Simulation summary

According to PBE, a two-dimensional structure of NbWS<sub>2</sub>Se<sub>2</sub> (in-plane ε<sub>xx</sub> = ε<sub>yy</sub> = +0.75%) has an average nearest-neighbor distance of 2.489 Å, a vertical height h between the lowest and highest atoms of 3.491 Å, a min. S–1NN distance of 2.399 Å and a distance from sulfur to the furthest atom in its first coordination sphere of 2.547 Å. At the PBEsol level, SnZrSi<sub>2</sub>O<sub>8</sub> in I-4m2 (in the SnGeSi<sub>2</sub>O<sub>8</sub> lattice) shows an average nearest-neighbor distance of 1.677 Å and an avg. NN distance at the Zr site (4 neighbors) of 2.011 Å.